Computed values

TaN in P-62m, Ni on Ta's site, the lowest of the inequivalent sites by r2SCAN (remark: not checked against measurements; may not be converged with the cell's size) => solution energy of Ni relative to bulk Ni and bulk Ta 3.23 eV
NbN in P-6m2, C trapped at a vacancy of N, C next to 6 Nb and 2 N, including the vacancy's formation, C taken from diamond, removed N referred to the pure element by r2SCAN+rVV10 on rescaled r2SCAN geometries (remark: not checked against measurements) => dissolution energy neglecting zero-point vibrations 1.93 eV
interstitial Sc impurity in carbon-doped silicon oxide (SiCOH) with 2 CH3 per 3 Si, net charge +2, Fermi energy at midgap, cell average over ground-state sites by HSE06 on r2SCAN geometries (remark: not checked against measurements; the glass is a bond-switching model) => formation energy with μ_Sc set to the energy of an isolated Sc atom -3.29 eV
CoSi2 in Fm-3m, H interstitial, lowest-energy site, H referenced to gas-phase H2 by RPBE on rescaled r2SCAN geometries (remark: not checked against measurements) => dissolution energy neglecting zero-point vibrations 0.98 eV, heat of solution with the ZPE correction calculated in r2SCAN 1.05 eV
Ag in Fm-3m, vacancy-trapped carbon, C coordinated by 6 Ag, vacancy formation energy included, C referenced to diamond by RPBE on rescaled r2SCAN geometries (remark: not checked against measurements; a site further from the vacancy may bind it more) => dissolution energy neglecting zero-point vibrations 4.54 eV
an extra Ir atom in organosilicate glass (SiCOH) with CH2 as a quarter of its bridges, charge +2, Fermi level at mid-gap, mean over cells' lowest sites by r2SCAN+rVV10 on r2SCAN geometries (remark: not checked against measurements; the glass is a bond-switching model; an electronic state is unsure) => E_sol (ref. bulk Ir) 7.85 eV, formation energy with μ_Ir set to the energy of an isolated Ir atom 0.28 eV
NbSi2 in P6222, Nb-site Zn, Δμi ≤ 0 and vacancy E_f ≥ 0 as the only bounds on the rich limits, no limits from other compounds by r2SCAN (remark: not checked against measurements) => Zn impurity formation energy in the Nb-rich limit, referenced to bulk Zn 3.97 eV, Zn impurity formation energy in the Si-rich limit, referenced to bulk Zn 2.36 eV
Ta in P42/mnm, substitutional Cr impurity, lowest-energy inequivalent site by PBEsol on r2SCAN geometries (remark: not checked against measurements) => dissolution energy of Cr, referenced to bulk Cr 0.09 eV
HfB2 in P6/mmm, V_Hf–C complex, C (3 B neighbours), off-lattice host B, energy incl. vacancy formation, C delivered from CH4 with H2 released, μ_Hf = pure Hf by PBEsol on rescaled r2SCAN geometries (remark: not checked against measurements) => dissolution energy neglecting zero-point vibrations 9.90 eV, heat of solution with the ZPE correction calculated in r2SCAN 9.36 eV
Al3Ni2 in P-3m1, V_Al–He complex, most stable inequivalent Al site, He with 5 Ni + 3 Al neighbours, including the vacancy formation energy, gaseous He reference, Al removed to elemental Al by RPBE on rescaled r2SCAN geometries (remark: not checked against measurements; a lower form may have been missed) => dissolution energy neglecting zero-point vibrations 4.38 eV, heat of solution with the ZPE correction calculated in r2SCAN 4.44 eV
an extra Ni atom in amorphous TiSi2O6, charge +3, Fermi level at mid-gap, mean over cells' lowest sites by HSE06 on r2SCAN geometries (remark: not checked against measurements; a learned potential made the glass; the glass settled further in some cells; charge or spin leaves the guest in some cells; an electronic state is unsure) => formation energy with μ_Ni set to the energy of an isolated Ni atom -1.22 eV
La2Si2O7 in the amorphous state, one H2 molecule, guest in the most stable position of one cell, its centre 2.7 Å from the nearest atom of the empty glass, nearest guest–host pair H–O at 2.48 Å by r2SCAN on r2SCAN+rVV10 geometries (remark: not checked against measurements; a learned potential made the glass) => solution energy (relative to the free gas, negative if bound) 0.01 eV
Si-rich hydrogenated amorphous silicon nitride (a-SiN:H, 13 at.% H, Si52N56H16 supercell), one H2 molecule, most favorable site in one cell, center to nearest glass atom 2.18 Å before insertion, shortest contact after insertion 2.05 Å for H–H by rev-vdW-DF2 on r2SCAN+rVV10 geometries (remark: not checked against measurements; the glass is a bond-switching model) => solution energy (relative to the free gas, negative if bound) -0.09 eV
Ni2Si in Pnma, Si-site W by RPBE on r2SCAN geometries (remark: not checked against measurements) => solution energy of W relative to bulk W and bulk Si 2.75 eV
NbC in Fm-3m, V_Nb–N complex, N coordinated to 5 Nb, host C displaced off-site, vacancy formation energy included, N from NH3 releasing H2, removed Nb referenced to elemental Nb by r2SCAN+rVV10 on rescaled r2SCAN geometries (remark: not checked against measurements; the defect's cell may have distorted, which slightly raises its energy) => dissolution energy neglecting zero-point vibrations 5.52 eV, heat of solution with the ZPE correction calculated in r2SCAN 5.08 eV
interstitial Ta impurity in hydrogenated silicon carbonitride dielectric (amorphous SiCN:H, [H] = 39 at.%), net charge 0, mean of per-cell minimum-energy sites by DD-PBE0 on r2SCAN geometries (remark: not checked against measurements; the glass is a bond-switching model) => formation energy with μ_Ta set to the energy of an isolated Ta atom -5.25 eV
single interstitial Ni atom in a-AlN, net charge +3, Fermi energy at midgap, cell average over ground-state sites by HSE06 on r2SCAN geometries (remark: not checked against measurements; a learned potential made the glass; charge or spin leaves the guest in some cells) => formation energy with μ_Ni set to the energy of an isolated Ni atom -0.04 eV
NiSi2 in Fm-3m, Si-site Ag by optB86b-vdW on r2SCAN geometries (remark: not checked against measurements) => solution energy of Ag relative to bulk Ag and bulk Si 0.37 eV
TiSi2O6 in the amorphous state, one H2O molecule, guest in the most stable position of one cell, its centre 2.28 Å from the nearest atom of the empty glass, nearest guest–host pair H–O at 1.63 Å by r2SCAN+rVV10 (remark: not checked against measurements; a learned potential made the glass; bonds of the glass change) => solution energy (relative to the free gas, negative if bound) -1.43 eV, zero-point correction to the dissolution energy 0.13 eV
TaSi2 in P6222, Ta-site vanadium by r2SCAN (remark: not checked against measurements) => solution energy of V relative to bulk V and bulk Ta 0.22 eV
Al2Au in Fm-3m, Au-site Sn by optB86b-vdW on r2SCAN geometries (remark: not checked against measurements) => solution energy of Sn relative to bulk Sn and bulk Au 2.12 eV
one additional Ir atom in a low-density amorphous SiO2 network, net charge -1, Fermi energy at midgap, cell average over ground-state sites by HSE06 on r2SCAN geometries (remark: not checked against measurements; the glass is a bond-switching model) => formation energy with μ_Ir set to the energy of an isolated Ir atom -0.43 eV
Ni3Si in Pm-3m, Ni-site Cd, Δμi ≤ 0 and vacancy E_f ≥ 0 as the only bounds on the rich limits, no limits from other compounds by optB86b-vdW on r2SCAN geometries (remark: not checked against measurements) => Cd impurity formation energy in the Ni-rich limit, referenced to bulk Cd 1.96 eV, Cd impurity formation energy in the Si-rich limit, referenced to bulk Cd 1.36 eV
RhSi in Pnma, K on Rh's site, rich limits set by the pure elements or spontaneous vacancies, ignoring other compounds by RPBE on r2SCAN geometries (remark: not checked against measurements) => K impurity formation energy in the Rh-rich limit, referenced to bulk K 6.04 eV, K impurity formation energy in the Si-rich limit, referenced to bulk K 4.46 eV